Simulation summary

TaPt₅Si (space group P4/mmm) was studied in r²SCAN, where its formation enthalpy equals -0.74 eV per atom.

Within r²SCAN, NaAlGe₃O₈ (space group P1) is found to have a signed distance to the hull of all other phases (positive above) of 12 meV/atom.

BaMo₂P₂ (space group I4/mmm) was studied in GGA-PBE, where its formation enthalpy equals -0.68 eV per atom.

SrLa₃Ga₅Si (space group Amm2) was studied in r²SCAN, where its average volume per atom equals 25.6 Å3/atom.

TiNbSi₃Sb (space group Cmcm) was studied in a learned potential, on a structure that the potential relaxed and DFT didn't, where its volume after relaxation with a machine-learning interatomic potential instead of DFT equals 16.02 Å3/atom, its MLFF formation energy E_form of the MLFF-optimised structure without DFT re-optimisation equals -0.486 eV per atom and its MLIP energy above competing phases (MLIP-relaxed structure, no DFT relaxation) equals 34 meV/atom.

Within r²SCAN, Sr₃BN₃ (space group P4/mmm) is found to have a ρ_calc of 4.27 g/cc, a signed distance to the hull of all other phases (positive above) of -38 meV/atom and an E_coh of 4.82 eV per atom.

Within r2SCAN+rVV10, LaYNi₄ (space group F4̄3m) is found to have a ρ_calc of 8.28 g/cc, a signed distance to the hull of all other phases (positive above) of 21 meV/atom, an E_coh of 5.00 eV per atom and a DOS at the Fermi level of 0.42 per eV per atom.

Within r²SCAN, DyOs₂AlC (space group Cmcm) is found to have a formation enthalpy of -0.42 eV per atom.

Within VASP (PBEsol with hybrid band edges), cubic GaN doped with magnesium to a concentration of 10^16 cm⁻³ and grown at 1000 °C, anion share 1 and a hydrogen pressure of 10^0 bar (remark: hydrogen from H2 or its compound with the anion, whichever gives it the lower chemical potential) is found to have an acceptor level above the valence band maximum of 0.127 eV.

Within r²SCAN, SnF3 (space group R-3) is found to have a ρ_calc of 4.28 g/cc, a signed distance to the hull of all other phases (positive above) of 29 meV/atom and an E_coh of 4.05 eV per atom.

Ba2MnIrSi2 (space group P-4m2) was studied in r²SCAN (remark: the magnetic order is undecided), where its net spin moment equals 0.47 μB/atom.

Within r²SCAN, W5Ge3 (space group I4/mcm) is found to have an average volume per atom of 15.1 Å3/atom.